DFT results

Ba4Mn3TiO12 (space group R-3m, no. 166); r2SCAN+U; energy above hull 0.0 meV/atom; density 6.15 g/cm³
SrPt4Sb6 (space group C2/c, no. 15); DFT (r2SCAN); states at the Fermi level per eV per atom of its element (Sr 4d) 0.001; states at the Fermi level per eV per atom of its element (Pt 5d) 0.004; states at the Fermi level per eV per atom of its element (Sb 5s) 0.001; states at the Fermi level per eV per atom of its element (Sb 5p) 0.011
ordered Ba0.5Sr0.25Ca0.25Se (space group P2/m, no. 10); r2SCAN+rVV10; elastic constant (C44) 36.0 GPa; elastic constant (C55) 36.2 GPa; elastic constant (C66) 26.8 GPa; elastic constant (C15) -11.2 GPa; elastic constant (C25) 11.1 GPa; elastic constant (C35) 0.1 GPa
BiAmRu2O7 (space group Imma, no. 74); DFT (r2SCAN); volume 12.5 Å³/atom